First-principles data

## IrCu₆Al (R-3m, rhombohedral), -1% (0001) biaxial strain
r2SCAN meta-GGA results
lattice parameter a: 4.051 Å
lattice parameter c: 20.36 Å
density: 10.33 g cm⁻³
mean nearest-neighbour (NN) spacing: 2.470 Å
distance from iridium to the closest atom in its first coordination shell: 2.514 Å
longest center-to-vertex distance in the Ir coordination polyhedron: 2.870 Å

## Se (C2/m)
rev-vdW-DF2 results
remark: doubtful
density of electronic states g(E) within roughly 0.2 eV on either side of the Fermi level: 0.162 states/eV per atom
⟨v_F⟩: 5.879 10⁵ m/s

## KCa₄AsO₃ (P-6m2, hexagonal)
DFT (PBE) results
m_h* (harmonic average over directions): 2.184 m_e

## LaAgSe₂ (P2₁2₁2₁, orthorhombic)
PET-OMat-S+D3(BJ) (machine-learned potential) results
remark: without LO-TO splitting
ω_max(Γ): 213 1/cm